Computed values

| Formula | Symmetry | System | Theory | Remark | Formation energy [eV per atom] | measured |
|---|---|---|---|---|---|---|
| DyAu2Al2 | P4/nmm, #129 | - | PET-OMat-S (machine-learned potential) | - | -0.72 | - |
| anhydrous magnesium sulfate (MgSO4) | I4_1/amd, #141 | - | SevenNet-0+D3(BJ) (machine-learned potential) | - | -2.04 | MgSO4 (orthorhombic): formation enthalpy = -1278.2 kJ/mol (298 K) |
| LaNiIn | P-62m | - | hybrid DFT (HSE06) | doubtful: it includes the strain energy of another functional's geometry | -0.53 | - |
| MgCd2Zn5O8 | Pm | - | DFT-PBEsol | - | -1.50 | - |
| NbV2Ir5 | Amm2, #38 | - | MS1 | - | -0.55 | - |
| Pt2NiCu3 | I41/amd | - | DFT (r2SCAN) | - | -0.10 | - |
| CsRb2Na15As6 | P31m, #157 | - | r2SCAN+rVV10 | - | -0.50 | - |
| PtAgO2 | C2/m | - | mBEEF | doubtful: it includes the strain energy of another functional's geometry | -0.44 | - |
| Eu2Co3RuSi4 | C222, #21 | - | DFT (r2SCAN) | - | -0.65 | - |
| LiSeAsS | Cm, #8 | - | WC | doubtful: it includes the strain energy of another functional's geometry | -0.61 | - |
| Sr3In4Ga2 | C2/m, #12 | - | hybrid DFT (HSE06) | doubtful: it includes the strain energy of another functional's geometry | -0.47 | - |
| MgY2Au | P4/mmm, #123 | - | r2SCAN+D3(BJ)-ATM | - | -0.53 | - |
| Na2PdCl6 | R-3 | sheet, 1 layer | SevenNet-0+D3(BJ) (machine-learned potential) | doubtful | -1.13 | - |
| Sr3Zr2PbO9 | P-3m1, #164 | - | DFT-PBEsol | - | -2.82 | - |
| LaAuAgGe2 | I-4m2, #119 | - | DFT (r2SCAN) | - | -0.59 | - |
| Ta2MoSi2 | P4/mbm, #127 | - | DFT (r2SCAN) | - | -0.52 | - |
| MgAgInS3 | Cm, #8 | - | DFT-PBEsol | - | -0.74 | - |
| Mg6In2Ga | P-62m, #189 | - | DFT (LDA) | doubtful: it includes the strain energy of another functional's geometry | -0.11 | - |
| ScBi3Se6 | P2_1/m, #11 | - | DFT (r2SCAN) | - | -0.73 | - |
| Ti3Re8Al | P3m1, #156 | - | DFT (r2SCAN) | - | -0.21 | - |
| CrAu8 | I4/mmm, #139 | - | DFT (r2SCAN) | - | -0.04 | - |
| Pb2SnSTeSe | Cmcm, #63 | - | LAK | doubtful: it includes the strain energy of another functional's geometry | -0.46 | - |
| SbNbSe4 | C2/m, #12 | ultrathin sheet, layer count 1 | rev-vdW-DF2 | - | -0.41 | - |
| A15 Cr3Pt | Pm-3n, #223 | - | hybrid DFT (HSE06) | doubtful: it includes the strain energy of another functional's geometry | 0.94 | - |
| Hf3Ti3CuTe2 | P-62m, #189 | - | hybrid DFT (HSE06) | - | -0.36 | - |
| Li4Si2Se3S3 | P1, #1 | - | hybrid DFT (HSE06) | doubtful: it includes the strain energy of another functional's geometry | -1.06 | - |
| MgScIr2Ga2 | P-3m1, #164 | - | DFT-PBEsol | - | -0.62 | - |
| InGa2AlO6 | R-3, #148 | - | r2SCAN+D4 | - | -2.28 | - |
| Sc2Co3Ge | P6_3/mmc, #194 | - | DFT-PBEsol | - | -0.57 | - |
| double perovskite Ca2ScOsO6 | - | - | MACE-MPA-0+D3(BJ) (machine-learned potential) | not the ground state | -2.74 | - |
| Ba2CaAg2S4 | C2/m, #12 | - | SOGGA | doubtful: it includes the strain energy of another functional's geometry | -1.42 | - |
| Ag3Sb | P6_3/mmc, #194 | - | r2SCAN+rVV10 | - | 0.04 | Ag3Sb (phase not stated): formation enthalpy = -23 kJ/mol (298 K) |